Calculated properties

Compound  Symmetry  Case  Theory  Remark  Magnetic moment [μB/atom]
Sn4Ca2Eu  Immm, No. 71  -  HSE06 hybrid DFT  -  1.0
Co3Fe4  R-3m, No. 166  (10-11) surface, film 10.1 angstroms in thickness  r2SCAN meta-GGA  -  2.5
V2BaF6  P-31m, No. 162  (10-11) surface, film 14.3 angstroms in thickness  r2SCAN meta-GGA  not the ground state  0.7
FeTa2S6  C2/m  sheet, 2 layers  r2SCAN+rVV10  -  0.3
CdCl2-type CoCl2  -  2D sheet, 1-layer slab  HSE06 hybrid DFT  -  1.0
PtNi2  C2/m  (100) surface, 11.6 Å film  HSE06 hybrid DFT  doubtful: the cells may be in different spin or electronic states, so their differences needn't come from the stated change  0.8
NiPt5  Pm, No. 6  -  HSE06 hybrid DFT  doubtful  0.4
Co3Si  -  thin film exposing the (100) face, ~8 Å thick  HSE12s  -  1.5
FeLiCl4  I-4, No. 82  (100) surface, film 11.1 angstroms in thickness  HSE06 hybrid DFT  -  0.8
InRuO4  P2/c, No. 13  (001) surface, film 7.8 angstroms in thickness  DFT (PBEsol)  not the ground state  0.1
Co2Pt  -  (001) film, about 11 Å thick, with Fe for the outermost Co  DFT (PBEsol)  -  1.5
Sn4Pt4Mn3Li  P-43m, No. 215  -  r2SCAN meta-GGA  -  1.0
BaCuCrAs2  I-4m2  (100) surface, 8.1 Å film  HSE06 hybrid DFT  -  0.6
BaFeTeO6  P312  (11-20) surface, 5.1 Å film  HLE16  -  0.4
ZnMn2C  R3m, No. 160  (11-20) surface, film 4.2 angstroms in thickness  HSE06 hybrid DFT  -  1.6
Fe2NbTe3  P2_1/m, No. 11  2D sheet, number of layers: 2  HSEsol  -  0.8
ZnCrZr2  P4/mmm, No. 123  (110) surface, film 6.9 angstroms in thickness  BEEF-vdW  -  0.4
Pd3Co2  R-3m, No. 166  (10-11) surface, film 6.9 angstroms in thickness  DFT (PBEsol)  -  0.9
MgAgAs-type NiErSb  -  -  HSE12  -  1.0
IrRb2O2F4  C2/m, No. 12  (110) surface, film 5.2 angstroms in thickness  r2SCAN meta-GGA  -  0.1
Co5Cu2  Immm  (100) surface, 4.9 Å film  DFT (PBEsol)  -  1.3
CoMnTe2  P-4m2, No. 115  2D sheet, number of layers: 2  HSE06 hybrid DFT  -  1.6
TiNi8  I4/mmm  -  PBEsol+SOC  -  0.2
Pd2PtFe3  Pmmm, No. 47  (110) surface, film 8.7 angstroms in thickness  BEEF-vdW  -  1.7
Pd5Fe2  C2/c, No. 15  (001) surface, film 7.0 angstroms in thickness  HISS  -  1.1
Ti2Nb2Mo2CoCu  P-4m2  -  MS-B86bl  -  0.1
Mn2NiPd  P4/mmm  -  DFT-LDA  -  2.1
NiFe4  R-3m, No. 166  (10-11) surface, film 4.2 angstroms in thickness  DFT-LDA  -  2.4
LaCu2F6  C2/m  (110) surface, 7.4 Å film  DFT (PBEsol)  -  0.1
Co2NbMg  -  thin film exposing the (110) face, ~11 Å thick  r2SCAN meta-GGA  -  0.4
Fe3W2P  P6_3/mmc, No. 194  (10-10) surface, film 4.1 angstroms in thickness  r2SCAN meta-GGA  -  1.3
Cr2SbTe6  P-31m, No. 162  (11-20) surface, film 7.0 angstroms in thickness  r2SCAN meta-GGA  not the ground state  0.6